{"formula": "TlNdP₂S₇", "sg": "#14", "xc": "r²SCAN+rVV10", "ΔH_f [eV/atom]": -0.90}